First-principles data

| crystal | symmetry | system | functional | E_vac − E_F [eV] |
|---|---|---|---|---|
| YPt2 | Fd-3m | (110) surface, ending in YPt over Pt | r2SCAN meta-GGA | 3.27 |